Simulation summary

compound	symmetry	system	method	remark	result
Pb2SnSSe2	P-3m1	(11-20) surface, 4.2 Å film	PBEsol	-	valence band maximum below the vacuum level 4.62 eV
Y$_{2}$CuGa	Fm$\bar{3}$m, #225	-	r2SCAN+SOC	-	formation energy per atom -0.48 eV/atom
Sr$_{4}$Si$_{3}$GeF$_{4}$	Pm, #6	-	HSE06	-	average volume per atom 20.4 Å³ per atom
Nb$_{2}$AlC MAX phase	P6$_{3}$/mmc, #194	Se atom occupying a C lattice site, 1 in 8	PET-MAD-S 1.6 (machine-learned potential)	-	substitution energy 3.87 eV
Co2Pt3	I4/mmm	(110) surface, 3.8 Å film	r2SCAN+SOC	doubtful: it includes the strain energy of another functional's geometry	E$_{surf}$ 2.19 J/m2
Au$_{3}$AgZn$_{4}$	R$\bar{3}$m, #166	-	r2SCAN	-	average volume per atom 15.6 Å³ per atom
ZnSnO3	Pnc2	(010) surface, 7.8 Å film	PBEsol	-	valence band maximum below the vacuum level 5.89 eV
InGaAl₈P₈Sb₂	#5	-	r2SCAN	-	hole conductivity effective mass (directional harmonic mean) 0.338 m₀; formation energy referenced to the Imm2 phases of InAl$_{4}$P$_{4}$Sb and GaAl$_{4}$P$_{4}$Sb 1.242 meV/atom